Simulation summary

| Crystal | Case | Functional | Remark | Result |
|---|---|---|---|---|
| clean Ge(001)-2×1, strained by −3.0% in its plane | reaction AsH3(g) → AsH2* + H* (dissociative adsorption) at the two atoms of one dimer (bare Ge and bare Ge), 2.41 nm² cell | rev-vdW-DF2//r2SCAN+rVV10 | r2SCAN+rVV10 missed its lab check on barriers | activation barrier (from the adsorbed state) 0.78 eV; transition-state energy (relative to the separated reactants) 0.16 eV; reverse barrier 1.51 eV |
| amorphous SiO2 surface bearing 4.1 OH groups per nm² | reaction Ru(acac)2(CO)2 → Ru(acac)2(CO)* + CO (Ru(acac)2(CO)2 = bis(acetylacetonato)dicarbonylruthenium) at a full inhibitor layer of (dimethylamino)trimethylsilane (bound by SiMe3(NMe2) + H* → SiC3H9* + C2H7N; 2.8 per nm²), less one molecule per cell,, 1.45 nm² cell | optB88-vdW//r2SCAN+rVV10 | not checked against measurements; an unconfirmed saddle; crowded by its periodic images; one patch of a glass that a learned potential made; the slab has a lower form | activation barrier (from the adsorbed state) 1.98 eV |
| hydroxylated monoclinic HfO2(-111) surface with terminal and bridging OH densities of 2.3 and 2.3 nm⁻², respectively | reaction OH* + CF3COOH → O2CCF3* + H2O (surface group's replacement), 1.31 nm² cell | r2SCAN+rVV10 | not checked against measurements; a barrierless path may exist; a higher saddle may lie on the way; the saddle covers only a later part of the step; the saddle may be that of another motion | activation barrier (from the start of the path) 0.01 eV; transition-state energy (relative to the separated reactants) -1.89 eV; reverse barrier (from the adsorbed products) 0.32 eV; overall barrier (largest rise from any state to a later one, desorption included) 1.27 eV |
| (110) surface of silicon with every outermost atom terminated by a single hydrogen atom | etch step (*Si)(*SiH)2SiH + NH3(g) → (*Si)(*SiH)SiH(NH2) + *SiH2 (NH3 breaking the Si-Si chain bond), 1.25 nm² cell | r2SCAN+rVV10 | this method missed its lab check on barriers | activation barrier (from the adsorbed state) 1.82 eV; transition-state energy (relative to the separated reactants) 1.66 eV; reverse barrier 1.05 eV; overall barrier (largest rise from any state to a later one) 1.82 eV |
| amorphous Al2O3 surface bearing 7.2 OH groups per nm² | reaction Mo(MeCp)(CO)2(NO) → Mo(MeCp)(CO)(NO)* + CO (Mo(MeCp)(CO)2(NO) = dicarbonyl(methylcyclopentadienyl)(nitrosyl)molybdenum), 1.11 nm² cell | r2SCAN+rVV10 | this method missed its lab check on barriers; one patch of a glass that a learned potential made; the slab has a lower form | activation barrier (from the adsorbed state) 1.20 eV; transition-state energy (relative to the separated reactants) 0.10 eV |
| a-Si3N4 with an areal density of 4.3 per nm² for NH2 and 4.3 per nm² for NH | reaction PhCOOH → C7H5O2* + H* (by O-H scission, opening one of the surface's Si-N bonds; PhCOOH = benzoic acid), 1.16 nm² cell | optB88-vdW//r2SCAN+rVV10 | r2SCAN+rVV10 missed its lab check on barriers; its edge-sharing tetrahedra may be unusually reactive; one patch of a glass that a learned potential made; the saddle covers only part of the step; the slab has a lower form | activation barrier (from the adsorbed state) 0.51 eV; transition-state energy (relative to the separated reactants) -0.76 eV |
| otherwise hydrogen-terminated 4H-SiC(0001) surface with steps one bilayer high | reaction C3H8(g) → CH(CH3)2* + H* (dissociative adsorption; CH(CH3)2 goes to the Si atom and H to the C atom) at an atom of a step's edge and the lower terrace's nearest (bare C and bare Si), 2.62 nm² cell | RPBE//r2SCAN+rVV10 | r2SCAN+rVV10 missed its lab check on barriers | activation barrier (from the adsorbed state) 1.19 eV; transition-state energy (relative to the separated reactants) 1.37 eV; reverse barrier 2.44 eV; overall barrier (largest rise from any state to a later one) 1.37 eV |
| Si0.5Ge0.5(100)-(2×1), with one H on each dimer atom | etch step (*Ge)2(*SiH)Ge(OH) + H2O(g) → (*Ge)2Ge(OH)2 + *SiH2 (H2O breaking the Ge-Si dimer bond), 1.22 nm² cell | ωB97M-V//r2SCAN+rVV10 | r2SCAN+rVV10 missed its lab check on barriers; one random arrangement of the alloy | activation barrier (from the adsorbed state) 1.55 eV; transition-state energy (relative to the separated reactants) 1.03 eV; reverse barrier 1.52 eV |